Computed values

At the SevenNet-l3i5 (machine-learned potential) level, HfNiSi₃ [P2/m] ((100) biaxial strain, ε = -0.8%) shows an energy relative to the unstrained cell of 1.279 meV/atom and a mean in-plane stress, positive in tension of -1.709 GPa.
According to PET-OMAD-S (machine-learned potential), Cd₃GeS₃Te [Amm2] ((001) biaxial strain, ε = -1.5%) has an energy relative to the unstrained cell of 1.677 meV/atom and a mean in-plane stress, positive in tension of -0.697 GPa.
According to r²SCAN, In4Te3 [Pnnm] (-3% biaxial strain in the (100) plane) has an energy relative to the unstrained cell of 13.13 meV/atom and a mean in-plane stress, positive in tension of -2.180 GPa.
At the MACE-MPA-0 (machine-learned potential) level, Ba₂PtCuSb₂ [P6̄m2] ((0001) biaxial strain, ε = -3%) shows an energy relative to the unstrained cell of 25.30 meV/atom and a mean in-plane stress, positive in tension of -4.752 GPa.